With PET-OMAD-S (machine-learned potential), we obtain for V4As2CN in P-3m1 a softest optical mode frequency at q = 0 (negative if unstable) of 127.3 cm^-1.